C1 Ge1 Pb2 (No. 160), in the Sn2CGe lattice by revPBE → near-Fermi-level density of states (DOS, window half-width ≈ 0.2 eV) 0.214 states/eV per atom, mean Fermi speed 5.522 10⁵ m/s
MoSiC2 (P63mc) by DFT-r2SCAN → calculated E_gap 0.0 eV
Co5 Fe8 Ni3 (No. 10) by EAM (force field) (remark: doubtful: it relaxed to a cell whose proportions differ from the given one's by over 8%) → shear modulus (VRH average) 57.85 GPa, Hill-averaged Young's modulus 155.3 GPa, Poisson's ratio from the Hill-averaged bulk and shear moduli 0.343, speed of sound (longitudinal, polycrystalline) 5.387 km/s, transverse elastic wave velocity in the polycrystal 2.635 km/s, Debye temperature derived from elastic moduli 391.2 K
CoZnO2 (Cm), -1% biaxial strain in the (001) plane by DFT-PBEsol (remark: doubtful) → near-Fermi-level density of states (DOS, window half-width ≈ 0.4 eV) 0.444 states/eV per atom, spin polarization ratio near the Fermi energy -88.56 %
Ga2 In1 N12 Sc8 Y1 (No. 12) by DFT-PBEsol → ΔEf -1.5 eV per atom
B1-MoN (Fm-3m) by PBE+SOC (remark: doubtful: it includes the strain energy of another functional's geometry) → ΔEf 0.0 eV per atom [experiment: MoN (phase not stated): formation enthalpy = -70 kJ/mol]
Co1 Si1 V1 (No. 216) by MACE-MPA-0 (machine-learned potential) → frequency of the lowest Γ-point optical mode (negative values denote imaginary frequencies) 237.7 cm^-1
C3 Si2 Ti1 (No. 119), +2% isotropic strain within the (001) plane by DFT (LDA) → energy difference ΔE with respect to the unstrained lattice 8.703 meV/atom, ⟨σ∥⟩ (tension positive) 6.482 GPa
N2 Ta1 Zr1 (No. 187) by DFT (LDA) → near-Fermi-level density of states (DOS, window half-width ≈ 0.2 eV) 0.353 states/eV per atom, mean Fermi speed 4.620 10⁵ m/s
Ag1 C2 Mg1 (No. 187), under 6 GPa by DFT (LDA) → mean atomic volume 13 Å^3/atom
InAlN2 (P3m1) by PBE+D3 → directionally averaged hole effective mass (harmonic mean) 0.503 m_e
Ga1 Ge2 S5 Sc1 (No. 156) by PET-OMat-S (machine-learned potential) (remark: doubtful: it includes the strain energy of another functional's geometry) → ΔEf -0.7 eV per atom